{"formula": "LiBaP", "sg": "P-6m2", "xc": "rSCAN", "calculated band gap [eV]": 1.0}
{"formula": "CdZn2S3", "sg": "P3m1", "case": "+3% uniaxial strain along [11-20], other dimensions held", "xc": "HSE06@PBE", "calculated band gap [eV]": 2.3}